When the reaction Si-H* + Hf(MeCp)2Me(OMe) → Si-Hf(MeCp)2(OMe)* + CH4 (Hf(MeCp)2Me(OMe) = methoxo(methyl)bis(methylcyclopentadienyl)hafnium) on α-cristobalite SiO2(101) with 4.9 Si-H per nm² (1.63 nm² cell) is calculated with r²SCAN+rVV10, the Bader partial charge on the reacting Si atom in the transition-state structure is 2.51 e, the Bader partial charge on the reacting H atom in the transition-state structure is -0.16 e, the Bader partial charge on the reacting Hf atom in the transition-state structure is 2.25 e and the Bader partial charge on the reacting C atom in the transition-state structure is -0.37 e.